First-principles data

## amorphous Al2SiO5, reaction Si-O + H2 → Si-H + H-O of one molecule with one Si-O bond, at one 1.61 Å bond picked for a low product, with the attacked Si bonded to 4 O, and the leaving O to 1 Si and 1 Al at an angle of 113° to the bond
r²SCAN+rVV10 results
remark: this method missed its lab check on reaction energies; a learned potential made the glass; other bonds change too; the search is unsure in glasses with a metal
ΔG of reaction at 25 °C, 1 bar per gas: 1.00 eV
ΔG of reaction at 400 °C, 1 bar per gas: 1.44 eV
ΔG of reaction at 900 °C, 1 bar per gas: 2.03 eV

## amorphous In2O3, reaction In-O + H2S → In-SH + H-O of one molecule with one In-O bond, at one 2.12 Å bond picked for a low transition state, with the attacked In bonded to 6 O, and the leaving O to 3 In at angles of 93° and 102° to the bond
r²SCAN+rVV10 results
remark: this method missed its lab check on reaction energies; a learned potential made the glass; other bonds change too; the search is unsure in glasses with a metal; the molecule falls apart with no barrier
ΔG of reaction at 25 °C, 1 bar per gas: 1.61 eV
ΔG of reaction at 400 °C, 1 bar per gas: 2.29 eV
ΔG of reaction at 900 °C, 1 bar per gas: 3.17 eV

## amorphous Hf2Si2O5N2, reaction Hf-N + HCl → Hf-Cl + H-N of one molecule with one Hf-N bond, at one 2.12 Å bond picked for a low transition state, with the attacked Hf bonded to 3 O and 2 N, and the leaving N to 1 Si and 2 Hf at angles of 99° and 135° to the bond
r²SCAN+rVV10 results
remark: this method missed its lab check on reaction energies; a learned potential made the glass; the search is unsure in glasses with a metal; the attacked bond doesn't fully break
ΔG of reaction at 25 °C, 1 bar per gas: 0.52 eV
ΔG of reaction at 400 °C, 1 bar per gas: 1.10 eV
ΔG of reaction at 900 °C, 1 bar per gas: 1.85 eV

## amorphous-phase InGaZnO4, reaction In-O + HF → In-F + H-O of one molecule with one In-O bond, at one 2.1 Å bond picked for a low product, with the attacked In bonded to 5 O, and the leaving O to 2 In and 2 Zn at angles of 101°, 119° and 128° to the bond
r²SCAN+rVV10 results
remark: this method missed its lab check on reaction energies; a learned potential made the glass; the search is unsure in glasses with a metal; the molecule falls apart with no barrier; the attacked bond doesn't fully break
ΔG of reaction at 25 °C, 1 bar per gas: -0.81 eV
ΔG of reaction at 400 °C, 1 bar per gas: -0.23 eV
ΔG of reaction at 900 °C, 1 bar per gas: 0.52 eV

## organosilicate glass (SiCOH) with CH2 as a quarter of its bridges (modelled as Si32C16O48H32), reaction Si-C + HBr → Si-Br + H-C of one molecule with one Si-C bond, at one 1.85 Å bond picked as typical, with the attacked Si bonded to 2 O and 2 C, and the leaving C to 2 H and 2 Si at angles of 110°, 110° and 111° to the bond
r²SCAN+rVV10 results
remark: this method missed its lab check on reaction energies; the glass is a bond-switching model
ΔG of reaction at 25 °C, 1 bar per gas: 0.65 eV
ΔG of reaction at 400 °C, 1 bar per gas: 1.21 eV
ΔG of reaction at 900 °C, 1 bar per gas: 1.94 eV

## Si40O70 model of amorphous SiOₓ with x = 1.75, reaction Si-Si + NH3 → Si-NH2 + H-Si of one molecule with one Si-Si bond, at one representative 2.35 Å bond, attacked Si coordinated to 3 O and 1 Si, leaving Si coordinated to 3 O and 1 Si at 102°, 103° and 132° to that bond
r²SCAN+rVV10 results
remark: this method missed its lab check on reaction energies; the glass is a bond-switching model; other bonds change too
ΔG of reaction at 25 °C, 1 bar per gas: 0.63 eV
ΔG of reaction at 400 °C, 1 bar per gas: 1.32 eV
ΔG of reaction at 900 °C, 1 bar per gas: 2.20 eV

## amorphous GeSe2, reaction Ge-Se + HF → Ge-F + H-Se of one molecule with one Ge-Se bond, at one 2.38 Å bond picked as typical, with the attacked Ge bonded to 4 Se, and the leaving Se to 2 Ge at an angle of 80° to the bond
r²SCAN+rVV10 results
remark: this method missed its lab check on reaction energies; a learned potential made the glass
ΔG of reaction at 25 °C, 1 bar per gas: 0.70 eV
ΔG of reaction at 400 °C, 1 bar per gas: 1.22 eV
ΔG of reaction at 900 °C, 1 bar per gas: 1.89 eV

## silicon-rich hydrogenated amorphous silicon nitride (SiN:H) with 13% H (modelled as Si52N56H16), reaction Si-H + NH3 → Si-NH2 + H2 of one molecule with one Si-H bond, at one 1.49 Å bond picked for a low product, with the attacked Si bonded to 1 H, 2 N and 1 Si, and the leaving H to 1 Si
r²SCAN+rVV10 results
remark: this method missed its lab check on reaction energies; the glass is a bond-switching model
Gibbs energy of reaction Δ_rG (25 °C, by-product as a free gas, all partial pressures 1 bar): -0.87 eV
Gibbs energy of reaction Δ_rG (400 °C, by-product as a free gas, all partial pressures 1 bar): -0.76 eV
Gibbs energy of reaction Δ_rG (900 °C, by-product as a free gas, all partial pressures 1 bar): -0.68 eV

## hydrogen-free silicon oxycarbide glass with 9 atomic percent carbon (simulated as Si42C10O64), reaction Si-C + HCl → Si-Cl + H-C of one molecule with one Si-C bond, for a representative 1.89 Å bond between the Si under attack (bound to 2 O, 2 C) and the leaving-group C (bound to 4 Si, at 82°, 112° and 120° to the bond)
r²SCAN+rVV10 results
remark: this method missed its lab check on reaction energies; the glass is a bond-switching model
ΔG of reaction at 25 °C, 1 bar per gas: 1.63 eV
ΔG of reaction at 400 °C, 1 bar per gas: 2.25 eV
ΔG of reaction at 900 °C, 1 bar per gas: 3.05 eV

## amorphous silicon oxyfluoride (SiOF) whose F atomic fraction is 7% (represented by Si36F8O68), reaction Si-O + H2S → Si-SH + H-O of one molecule with one Si-O bond, one scissile bond of 1.63 Å selected for a low-lying transition state, with 4 O around the target Si and 2 Si around the leaving O, whose other bond is at 132° to it
r²SCAN+rVV10 results
remark: this method missed its lab check on reaction energies; the glass is a bond-switching model
ΔG of reaction at 25 °C, 1 bar per gas: 1.70 eV
ΔG of reaction at 400 °C, 1 bar per gas: 2.30 eV
ΔG of reaction at 900 °C, 1 bar per gas: 3.06 eV